Simulation summary

formula & system & theory & B-O Wiberg bond order (bond to the leaving group) & intrinsic atomic orbital charge on the central B [e] & intrinsic atomic orbital charge on the leaving O [e] \\
\hline
second intermediate in the aqueous cleavage of the B-O bond of B(OH)F-OSi(OH)3 (a cluster model of borosilicate glass) by HF with H3PO4 & 3 further explicit waters, etchant at 1 mol/L, its parts already together, associative path; at this point: adduct & ωB97M-V/SMD//B3LYP-D4 & 0.85 & 1.03 & -0.90 \\